Calculated properties

HfFeIrGa (F-43m), (110) surface, 6.5 Å film; PBEsol+DMFT; largest lasting moment of a d shell in the paramagnet: 1.931 μB; largest instantaneous moment of a d shell: 2.389 μB; mass enhancement of the quasiparticles: 2.952
CuNb$_2$O$_6$, (100) film, thickness ≈ 11 Å, indices referred to the ordered cell; PBEsol+DMFT (remark: not the ground state); largest lasting moment of a d shell in the paramagnet: 0.823 μB; largest instantaneous moment of a d shell: 0.932 μB
ordered W$_{0.5}$Mo$_{0.5}$S$_{0.5}$Te$_{1.5}$ (#11); PBEsol+DMFT; largest lasting moment of a d shell in the paramagnet: 0.000 μB; largest instantaneous moment of a d shell: 1.769 μB
(001)-oriented MnAu$_2$Ag$_6$ surface (#12), 12.1 Å thin film; PBEsol+DMFT; largest lasting moment of a d shell in the paramagnet: 3.878 μB; largest instantaneous moment of a d shell: 3.945 μB
Fe$_5$Ga$_2$Si (#139), Hg$_{\mathrm{Ga}}$, 12.5% Hg substitution; PBEsol+DMFT; largest lasting moment of a d shell in the paramagnet: 2.127 μB; largest instantaneous moment of a d shell: 2.465 μB
Fe$_5$Co$_3$B$_8$ (#6); PBEsol+DMFT; largest lasting moment of a d shell in the paramagnet: 0.802 μB; largest instantaneous moment of a d shell: 1.836 μB
TiPdNi$_2$Ge$_2$ (#99); PBEsol+DMFT; largest lasting moment of a d shell in the paramagnet: 0.292 μB; largest instantaneous moment of a d shell: 1.640 μB
(001)-oriented CrRu$_3$ surface (#59), 4.6 Å thin film; PBEsol+DMFT; largest lasting moment of a d shell in the paramagnet: 0.608 μB; largest instantaneous moment of a d shell: 2.192 μB; mass enhancement of the quasiparticles: 1.360
VSiSb (#129), Nb$_{\mathrm{V}}$, site fraction 1/8; PBEsol+DMFT; largest lasting moment of a d shell in the paramagnet: 0.129 μB; largest instantaneous moment of a d shell: 1.847 μB
Ru$_2$Al$_3$ (#139), In$_{\mathrm{Ru}}$, site fraction 1/10; PBEsol+DMFT; largest lasting moment of a d shell in the paramagnet: 0.075 μB; largest instantaneous moment of a d shell: 1.384 μB
TiNb$_2$As (#82); PBEsol+DMFT; largest lasting moment of a d shell in the paramagnet: 0.127 μB; largest instantaneous moment of a d shell: 1.749 μB; mass enhancement of the quasiparticles: 1.141
ordered FeGa$_{0.5}$Al$_{0.5}$ (#221), Cu$_{\mathrm{Ga}}$ (site 1 of 2), site fraction 1/8; PBEsol+DMFT; largest lasting moment of a d shell in the paramagnet: 1.160 μB; largest instantaneous moment of a d shell: 2.008 μB
(11$\bar{2}$0)-oriented TaNb$_2$VN$_4$ surface (#156), 5.8 Å thin film; PBEsol+DMFT; largest lasting moment of a d shell in the paramagnet: 0.670 μB; largest instantaneous moment of a d shell: 1.841 μB; mass enhancement of the quasiparticles: 1.307
MnPt2Ag (P2/m), Au substituting for Pt, 1 in 16; PBEsol+DMFT; largest lasting moment of a d shell in the paramagnet: 3.931 μB; largest instantaneous moment of a d shell: 4.038 μB
TaCo$_2$ (#227); PBEsol+DMFT; largest lasting moment of a d shell in the paramagnet: 0.237 μB; largest instantaneous moment of a d shell: 1.477 μB
NbRh (P4/mmm), W substituting for Nb, 6.25% W; PBEsol+DMFT; largest lasting moment of a d shell in the paramagnet: 0.130 μB; largest instantaneous moment of a d shell: 1.731 μB
Heusler NbCo2Al (Fm-3m), In substituting for Nb, 1 in 8; PBEsol+DMFT; largest lasting moment of a d shell in the paramagnet: 0.591 μB; largest instantaneous moment of a d shell: 1.707 μB
(101)-oriented BaFe$_2$Si$_2$ surface (#139), 3.8 Å thin film; PBEsol+DMFT; largest lasting moment of a d shell in the paramagnet: 1.630 μB; largest instantaneous moment of a d shell: 2.192 μB; mass enhancement of the quasiparticles: 3.700
RuAsO$_4$ (#109), N$_{\mathrm{O}}$ (next to 2 As and 1 Ru), site fraction 1/16; PBEsol+DMFT; largest lasting moment of a d shell in the paramagnet: 1.599 μB; largest instantaneous moment of a d shell: 2.025 μB
MnPd$_3$Al$_4$ (#123); PBEsol+DMFT; largest lasting moment of a d shell in the paramagnet: 1.671 μB; largest instantaneous moment of a d shell: 2.430 μB; mass enhancement of the quasiparticles: 2.677
MnCo$_2$Al (#123), Cd$_{\mathrm{Al}}$, site fraction 1/8; PBEsol+DMFT; largest lasting moment of a d shell in the paramagnet: 3.264 μB; largest instantaneous moment of a d shell: 3.479 μB
BaCrSn2F8 (P-1); PBEsol+DMFT; largest lasting moment of a d shell in the paramagnet: 3.884 μB; largest instantaneous moment of a d shell: 3.923 μB
MnAlF$_5$ (#63), Si$_{\mathrm{Al}}$, site fraction 1/6; PBEsol+DMFT; largest lasting moment of a d shell in the paramagnet: 4.934 μB; largest instantaneous moment of a d shell: 4.941 μB
La$_2$Cu$_2$O$_5$ (#55); PBEsol+DMFT; largest lasting moment of a d shell in the paramagnet: 0.779 μB; largest instantaneous moment of a d shell: 0.921 μB